DFT results

Calculations on Y2ScGe2 (space group Immm) with DFT-r2SCAN yield a mean Bader charge (Y) of 1.47 e, a mean Bader charge (Sc) of 1.00 e and a mean Bader charge (Ge) of -1.97 e. With DFT-r2SCAN, we obtain for MgAu2Ga3 (space group Immm) a mean Bader basin volume (Mg) of 6.3 Å³, a mean Bader basin volume (Au) of 26.5 Å³ and a mean Bader basin volume (Ga) of 16.6 Å³.